Calculated properties

compound & system & theory & remark & result \\
\hline
rutile TiO2 with 2 Al for Ti and 1 O vacancy in 16 formula units & lowest arrangement found, (110) film strained 50% of the way to the lattice of IrO2, space group Cm, the ideal rutile cell's axes a ≤ b, single domain at 0 K and fixed strain & r²SCAN+rVV10 with PBEsol's Born charges and ε∞ & this method missed its lab check; the rutile cell can't hold a distortion that may lower it; for one orientation of the dopants; the cell is polar, so this may be a frozen ferroelectric's response; undoped rutile TiO2 comes out much too soft & permittivity between fields of ±1 MV/cm (normal to the film) 71.4; polarization induced by 1 MV/cm (normal to the film, in the stiffer sense) 6.09 μC/cm²; energy density stored at 1 MV/cm (normal to the film, in the stiffer sense) 3.01 J/cm³ \\
anatase TiO2 with 2 Sc for Ti and 1 O vacancy in 12 formula units & lowest arrangement found, stress-free, space group P1, the ideal anatase cell's axes a ≤ b, single domain at 0 K and fixed strain & DFT (LDA) & the same calculation in r2SCAN+rVV10 missed its lab check; the cell is polar, so this may be a frozen ferroelectric's response & permittivity between fields of ±1 MV/cm (along b) 43.2; polarization induced by 1 MV/cm (along b, in the stiffer sense) 3.14 μC/cm²; energy density stored at 1 MV/cm (along b, in the stiffer sense) 1.50 J/cm³; polarization induced by 1 MV/cm (along b, in the softer sense) 4.33 μC/cm²; energy density stored at 1 MV/cm (along b, in the softer sense) 2.29 J/cm³ \\